compound; space group; case; method; remark; result
the aqueous equilibrium [TiO(C2H4O2)(H2O)4]²⁺ ⇌ [TiO(C2H3O2)(H2O)4]⁺ + H⁺; -; ligand, in any protonation state: acetate; LC-ωPBE-D3(BJ)/SMD//B3LYP-D4 with no outer waters and a literature proton hydration energy; "the same calculation in ωB97M-V/SMD missed its lab check; the method's mean absolute error on like measurements is 4.1 log units"; acidity constant pK_a at 25 °C -4.3
polar Pca2₁ phase of HfO2 with 18.8 cat.% Al and compensating vacancies on 4.69% of O sites; -; stress-free, one quasi-random Hf26Al6O61 cell, single domain, axis 1 the long one and 3 along the polarization as counted from fluorite; LDA; "not checked against measurements; the polar phase is strongly distorted"; "elastic stiffness coefficient c44 (Voigt notation) 60 GPa; elastic stiffness coefficient c55 (Voigt notation) 22 GPa; elastic stiffness coefficient c66 (Voigt notation) 90 GPa"
gaseous Mo(NtBu)Br2⁻; -; quartet, anion of: dibromo(tert-butylimido)molybdenum; ωB97X-D3(BJ); a ground state's spin is unsure; zero-point energy 3.468 eV
amorphous 3:2:1 indium-gallium-zinc oxide; -; "O atom (bonded to 2 Ga; 2.80 Å from the defect) at an O vacancy holding two H (charge 0; as two H on metals; the missing O was bonded to 2 In, 1 Ga and 1 Zn; nearest metals Zn at 1.9 Å, Ga at 2.1 Å, In at 2.5 Å, In at 3.1 Å and In at 3.6 Å)"; LAK on r²SCAN geometries; "such values missed their lab check; a learned potential made the glass"; C_Q(¹⁷O) 4.42 MHz
electron-impact ion-pair formation from gas-phase MoOClI giving MoOCl⁺ and I⁻; -; -; ωB97M-V//ωB97X-D3(BJ); not checked against measurements; 0 K thermochemical limit for the reaction 8.32 eV
gas-phase dissociative electron attachment e⁻ + HfF(NMe2) → HfF + NMe2⁻; -; -; CCSD(T)//ωB97X-D3(BJ); not checked against measurements; 0 K thermochemical limit for the reaction 3.48 eV
gas-phase addition pathway from MoO2F2 + SiH4 to Mo(SiH3O)(OH)F2; -; -; transition-state theory with Eckart tunneling on PW6B95-D3(BJ)//ωB97X-D3(BJ); "not checked against measurements; needs a change of spin, so may be far slower; may be far slower at low pressure; a path in another spin may be far faster"; "common logarithm of the limiting high-pressure second-order rate constant in cm³/(molecule·s) at 100 °C via the singlet pathway -35.0; common logarithm of the limiting high-pressure second-order rate constant in cm³/(molecule·s) at 200 °C via the singlet pathway -30.5; common logarithm of the limiting high-pressure second-order rate constant in cm³/(molecule·s) at 300 °C via the singlet pathway -27.5; common logarithm of the limiting high-pressure second-order rate constant in cm³/(molecule·s) at 400 °C via the singlet pathway -25.3"
vacant O site in amorphous In–Zn oxide (In:Zn = 2:1); -; 168-atom sample no. 7, Fermi level at the conduction band minimum, against ½O2; HISS; "a learned potential made the glass; not checked against measurements; corrected for the glass's own relaxation"; combined formation (lowest) and long-range migration energy, E_f + E_b, in the +2 charge state 3.70 eV
SiHMe3 adsorbed on Ru(0001), with a full layer of H in fcc hollows; -; coverage 0.99 per nm², intact; vdW-DF2; not checked against measurements; E_slab+ads − E_slab − E_ads,free -0.32 eV
TiOsP; P-62m; r2SCAN structure; r²SCAN + Boltzmann transport with a constant mean free path; not checked against measurements; "orbital magnetoresistance with the field perpendicular to the current (three-axis average, field × mean free path = 100 T nm) 2.2 %; orbital magnetoresistance with the field perpendicular to the current (three-axis average, field × mean free path = 1000 T nm) 58 %; orbital Δρ/ρ (B ∥ I, three-axis average, Bℓ = 100 T nm) 1.1 %; orbital Δρ/ρ (B ∥ I, three-axis average, Bℓ = 1000 T nm) 27 %"
bare Ru(0001) versus methylated amorphous SiO2 (a model of SiOCH), with 2.8 Si-CH3 and 1.4 OH per nm²; -; "initial uptake of bis(cyclopentadienyl)ruthenium after the inhibitor trimethoxy(propyl)silane (100 Pa; a layer with a one-molecule gap in each cell wherever it stays), precursor at 10 Pa"; transition-state theory on r²SCAN+rVV10 (no better than guessing on published processes); "this method missed its lab check on sticking probabilities; first steps on ideal surfaces, not a film's selectivity; one patch of a glass that a learned potential made; the slab may have a lower form; this approach missed its lab check on selectivity; uptake on Ru(0001) is rough; uptake on SiOCH may be too low"; "log10 of the uptake selectivity for Ru(0001) over SiOCH (ratio of rates) at 150 °C 23.7; log10 of the uptake selectivity for Ru(0001) over SiOCH (ratio of rates) at 250 °C 18.7; log10 of the uptake selectivity for Ru(0001) over SiOCH (ratio of rates) at 350 °C 15.0"
F on O's site in amorphous InGaZnO4 of low density (4.75 g/cm³); -; mean over sites; HSE06 (relaxed in HSE06); "a learned potential made the glass; not checked against measurements; the sites that gave a value needn't be typical"; reaction energy ΔE for V_O (charge +2) + ½F2 → filled site (charge +1) with E_F at the conduction band minimum (negative if favourable) -4.99 eV